Q: What does SevenNet-0 (machine-learned potential) give for the (010) surface plane of titanium orthosilicate (Cmmm, #65) (thickness t = 12.7 Å)?
A: The surface energy is 0.78 J/m².

Q: What does PET-OMat-S (machine-learned potential) give for the (10-10) surface plane of anti-NiAs-type niobium mononitride (thickness t = 5.0 Å)?
A: The surface energy is 1.56 J/m².

Q: What does r2SCAN give for AgPd3 (I4/mmm, #139)?
A: The density of states within about 0.2 eV of the Fermi level is 1.167 states/eV per atom and the mean Fermi velocity is 2.752 10⁵ m/s.

Task: estimate the rev-vdW-DF2 result for a sheet of BiSbSeTe2 (R3m) (2 layers).
Answer: calculated smallest direct gap 0.499 eV

Q: What does PBE give for the (110) surface plane of copper (Fm-3m, #225) (thickness t = 7.5 Å)?
A: The density of states within about 0.2 eV of the Fermi level is 0.327 states/eV per atom.

Task: estimate the PBEsol result for the (100) surface plane of Cu2NCl (C2, #5) (thickness t = 9.5 Å).
Answer: mean distance to the nearest neighbour 1.882 Å, distance between the film's outermost nuclei 8.870 Å and shortest distance between two atoms 1.748 Å

Q: What does LDA give for a neutral H_i center in Ge2SSe (R3m, #160) (supercell size: 28 atoms)?
A: The calculated gap between filled and empty levels is 0.000 eV.

Q: What does PBE give for the (010) surface plane of BiInBa2 (Amm2, #38) (thickness t = 5.3 Å)?
A: The work function is 2.44 eV.

Task: estimate the SevenNet-l3i5 (machine-learned potential) result for Gd4O4SeS (P2/m, #10).
Answer: volume 17.8 Å³ per atom

Task: estimate the r2SCAN result for the (100) surface plane of WNbSi4 (C2/m, #12) (thickness t = 16.0 Å).
Answer: work function 4.36 eV

Q: What does MEAM (force field) give for Mn2FeNi (P4/mmm)?
A: The volume is 11.9 Å³ per atom.

Q: What does LDA give for the (010) surface of TiNbSi4 (Amm2) (7.0 Å film)?
A: The calculated band gap is 0.00 eV.